BaSiSO6 (F-43m) / LDA (remark: without LO-TO splitting) / maximum zone-center phonon frequency (no LO-TO splitting): 669 cm⁻¹
GaAlP2 (P-4m2), +1.5% biaxial strain in the (001) plane / GFN1-xTB (tight binding) (remark: without LO-TO splitting) / maximum zone-center phonon frequency (no LO-TO splitting): 385 cm⁻¹
AuLiSe (P4/mmm) / PBE (remark: without LO-TO splitting) / maximum zone-center phonon frequency (no LO-TO splitting): 265 cm⁻¹
Sr2TiNbO6 (P4/mmm) / LDA (remark: without LO-TO splitting) / maximum zone-center phonon frequency (no LO-TO splitting): 786 cm⁻¹
Mn2Au (I4/mmm) / MACE-MPA-0 (machine-learned potential) (remark: not the ground state; without LO-TO splitting) / maximum zone-center phonon frequency (no LO-TO splitting): 166 cm⁻¹
fluorite-type Al2Cu, biaxial ε∥ = -2%, (001) plane / PBEsol (remark: without LO-TO splitting) / maximum zone-center phonon frequency (no LO-TO splitting): 317 cm⁻¹
Ga2TeSe (P-6m2), at 1 GPa / PBE+D3(BJ) (remark: without LO-TO splitting) / maximum zone-center phonon frequency (no LO-TO splitting): 303 cm⁻¹
SbI3, sheet, -1.6% biaxial strain in its plane / r²SCAN (remark: without LO-TO splitting) / maximum zone-center phonon frequency (no LO-TO splitting): 183 cm⁻¹
CdZnSn2O6 (R3) / PBE (remark: without LO-TO splitting) / maximum zone-center phonon frequency (no LO-TO splitting): 579 cm⁻¹
Ba2ZrPbO6 (I4/m) / MACE-MPA-0 (machine-learned potential) (remark: without LO-TO splitting) / maximum zone-center phonon frequency (no LO-TO splitting): 690 cm⁻¹
SrAl2SnO6 (R32) / MACE-MPA-0+D3(BJ) (machine-learned potential) (remark: without LO-TO splitting) / maximum zone-center phonon frequency (no LO-TO splitting): 776 cm⁻¹
Hg5S4Se (Imm2) / Stillinger-Weber (force field) (remark: without LO-TO splitting) / maximum zone-center phonon frequency (no LO-TO splitting): 346 cm⁻¹
Na2Au2TeSe (P4mm), at 0.5 GPa / r²SCAN (remark: without LO-TO splitting) / maximum zone-center phonon frequency (no LO-TO splitting): 173 cm⁻¹
In2PSb (R3m), 8 GPa / LDA (remark: without LO-TO splitting) / maximum zone-center phonon frequency (no LO-TO splitting): 347 cm⁻¹
Zn2CdO3 (Cmc21), biaxial ε∥ = +1%, (001) plane / PBE (remark: without LO-TO splitting) / maximum zone-center phonon frequency (no LO-TO splitting): 489 cm⁻¹
PbZnSeTe (Fmmm) / PET-OMat-S (machine-learned potential) (remark: without LO-TO splitting) / maximum zone-center phonon frequency (no LO-TO splitting): 142 cm⁻¹